Simulation summary

Task: estimate the GAM result for monoclinic RbFeTe$_{2}$ [C2/c].
Answer: m$_{e}$* 2.02 mₑ